DFT results

| crystal | system | theory | remark | result |
|---|---|---|---|---|
| pristine Rh(111) | ordered monolayer of the phosphonic acid C8H19O3P (R-PO(OH)2 → RPO3H* + ½ H2, R = octyl), coverage 4.6 molecules nm⁻², 2 per surface cell | rev-vdW-DF2 | - | tail gauche bond count 0 per cell; average number of bonds anchoring the adsorbate to the surface 2 per molecule; average adsorbate–substrate bond length d(O–Rh) 2.12 Å |
| pristine Pt(111) | ordered monolayer of the phosphonic acid C12H24F3O3P (R-PO(OH)2 → RPO3H* + ½ H2, R = 12,12,12-trifluorododecyl), coverage 3.75 molecules nm⁻², 1 per surface cell | rev-vdW-DF2 | - | tail gauche bond count 0 per cell; average number of bonds anchoring the adsorbate to the surface 2 per molecule; average adsorbate–substrate bond length d(O–Pt) 2.17 Å |
| pristine Al(111) | ordered monolayer of the alkyne C12H5F17 (R-C≡CH → RCC* + ½ H2, R = 1H,1H,2H,2H-perfluorodecyl), coverage 3.63 molecules nm⁻², 1 per surface cell | rev-vdW-DF2 | - | tail gauche bond count 0 per cell; average number of bonds anchoring the adsorbate to the surface 2 per molecule; average adsorbate–substrate bond length d(C–Al) 2.18 Å |
| clean (110) facet of RuAl | ordered monolayer of the alkyne C6H10 (R-C≡CH → RCC* + ½ H2, R = butyl), coverage 5.32 molecules nm⁻², 2 per surface cell | rev-vdW-DF2 | r2SCAN+rVV10's magnetism here may be an artefact | tail gauche bond count 0 per cell; average number of bonds anchoring the adsorbate to the surface 5 per molecule; average adsorbate–substrate bond length d(C–Al) 2.21 Å; average adsorbate–substrate bond length d(C–Ru) 2.10 Å |
| pristine Cu(100) | ordered monolayer of the thiol C11H25NS (R-SH → RS* + ½ H2, R = 11-aminoundecyl), coverage 4.51 molecules nm⁻², 2 per surface cell | rev-vdW-DF2 | without the metal adatoms that real thiolates bind | tail gauche bond count 0 per cell; average number of bonds anchoring the adsorbate to the surface 4 per molecule; average adsorbate–substrate bond length d(S–Cu) 2.35 Å |